First-principles data

laffittite (AgHgAsS3), -3% (001) biaxial strain by PBEsol => strain energy 9.853 meV atom⁻¹, mean biaxial stress (tension positive) -2.355 GPa
orthorhombic CoWP [No. 62], -1.5% (001) biaxial strain by CHGNet 0.3.0 (machine-learned potential) (remark: doubtful: it relaxed to a cell whose proportions differ from the given one's by over 8%) => strain energy 2.043 meV atom⁻¹, mean biaxial stress (tension positive) -1.750 GPa
beta-FeB, +1.2% (001) biaxial strain by SevenNet-l3i5 (machine-learned potential) => strain energy 2.479 meV atom⁻¹, mean biaxial stress (tension positive) 4.135 GPa
tetragonal Fe6PtCo [No. 123], +3% (110) biaxial strain, out-of-plane dimension fixed by EAM (force field) => strain energy 26.61 meV atom⁻¹, mean biaxial stress (tension positive) 11.48 GPa
AlN, -2.25% [11-20] uniaxial strain, lateral dimensions fixed by PBE => strain energy 6.655 meV atom⁻¹, σ_uniaxial (tensile > 0) -8.913 GPa
monoclinic Cd4SeSTe2 [No. 6], -1.2% (001) biaxial strain by Stillinger-Weber (force field) => strain energy 2.519 meV atom⁻¹, mean biaxial stress (tension positive) -1.128 GPa
orthorhombic SrPbHfTiO6 [No. 47], -1.5% (001) biaxial strain by PET-OMAD-S+D3(BJ) (machine-learned potential) => strain energy 6.294 meV atom⁻¹, mean biaxial stress (tension positive) -5.466 GPa
orthorhombic Pb2HfSnO6 [No. 25], +2% (010) biaxial strain, out-of-plane dimension fixed by PBE => strain energy 9.250 meV atom⁻¹, mean biaxial stress (tension positive) 5.247 GPa
B1 LaAs, -3.6% (001) biaxial strain by PBE+D3(BJ) => strain energy 50.18 meV atom⁻¹, mean biaxial stress (tension positive) -8.479 GPa
orthorhombic WO3 [No. 63], +3.6% [001] uniaxial strain, lateral dimensions fixed by PBE => strain energy 22.67 meV atom⁻¹, σ_uniaxial (tensile > 0) 14.21 GPa
trigonal ordered In0.25Ga0.75Te [No. 156], uniaxial strain ∥ [1-100]: +1% by PBE+D3(BJ) => strain energy 0.512 meV atom⁻¹, σ_uniaxial (tensile > 0) 0.578 GPa
rhombohedral Fe2O3 [No. 167], -3% (0001) biaxial strain by rigid-ion Morse (force field) => strain energy 22.68 meV atom⁻¹, mean biaxial stress (tension positive) -13.16 GPa
tetragonal Ba2TiSnO6 [No. 123], uniaxial strain ∥ [100]: +1.5% by SevenNet-0 (machine-learned potential) => strain energy 1.923 meV atom⁻¹, σ_uniaxial (tensile > 0) 2.905 GPa
B-Ta2O5, +2.4% (001) biaxial strain by SevenNet-0 (machine-learned potential) => strain energy 9.933 meV atom⁻¹, mean biaxial stress (tension positive) 5.294 GPa
cryolite-type Na3ScF6, +1% (001) biaxial strain by PET-OMat-S (machine-learned potential) => strain energy 0.702 meV atom⁻¹, mean biaxial stress (tension positive) 0.815 GPa
wurtzite GaP [No. 186], uniaxial strain ∥ [11-20]: +1.2% by GFN1-xTB (tight binding) => strain energy 1.002 meV atom⁻¹, σ_uniaxial (tensile > 0) 1.201 GPa
MgMnTe2 [Cm], +0.75% uniaxial strain along [001] by SevenNet-l3i5 (machine-learned potential) => strain energy 0.305 meV atom⁻¹, σ_uniaxial (tensile > 0) 0.387 GPa
alpha-quartz SiO2 [P3221], +2% biaxial strain in the (0001) plane by non-SCC DFTB (tight binding) => strain energy 2.268 meV atom⁻¹, mean biaxial stress (tension positive) 1.415 GPa
cubic perovskite CsCdF3 [Pm-3m], +3% biaxial strain in the (111) plane, other dimensions held by PBE => strain energy 11.58 meV atom⁻¹, mean biaxial stress (tension positive) 3.089 GPa
novgorodovaite (CaCH2O3Cl), -2% (001) biaxial strain by SevenNet-l3i5 (machine-learned potential) => strain energy 4.036 meV atom⁻¹, mean biaxial stress (tension positive) -2.653 GPa
MgZnCl4 [P-4m2], -1% uniaxial strain along [110] by PET-MAD-S 1.6+D3(BJ) (machine-learned potential) => strain energy 0.103 meV atom⁻¹, σ_uniaxial (tensile > 0) -0.120 GPa
trigonal V2Sn2S7Se [No. 156], +2% [11-20] uniaxial strain, lateral dimensions fixed by PET-OMat-S+D3(BJ) (machine-learned potential) => strain energy 2.802 meV atom⁻¹, σ_uniaxial (tensile > 0) 2.139 GPa
Bi2RuFeO6 [R3], +0.8% uniaxial strain along [0001] by PBEsol (remark: doubtful) => strain energy 0.060 meV atom⁻¹, σ_uniaxial (tensile > 0) 0.478 GPa
trigonal Ti2Nb3CrN6 [No. 156], uniaxial strain ∥ [11-20]: +1% by PET-OMat-S (machine-learned potential) => strain energy 0.845 meV atom⁻¹, σ_uniaxial (tensile > 0) 2.625 GPa